DFT results

We ran vdW-DF2 on C<sub>10</sub>H<sub>16</sub>N<sub>2</sub>S<sub>2</sub> (P-1, triclinic) (under an applied pressure of 1 GPa) and found that its hole conductivity effective mass (directional harmonic mean) is 1.569 mₑ.